Computed values

| Formula | System | Method | TS distance between the H and Cl atoms that become bonded [angstrom] | TS distance between the Mo and O atoms that become bonded [angstrom] | R(O-H) in the transition-state geometry, bond broken [angstrom] | R(Mo-Cl) in the transition-state geometry, bond broken [angstrom] | Lower limit of the transition-state imaginary frequency [cm^-1] |
|---|---|---|---|---|---|---|---|
| hydroxylated α-cristobalite SiO2(101) with 4.9 single silanols per nm² | reaction O-MoCl4* + HCOOH → O-MoCl3(O2CH)* + HCl (co-reactant's ligand exchange; following O-H* + MoCl5 → O-MoCl4* + HCl; the grafted Mo is bonded to one O of the surface), A = 1.63 nm² per surface cell | r²SCAN+rVV10 | 1.29 | 1.91 | 2.32 | 2.70 | 311 |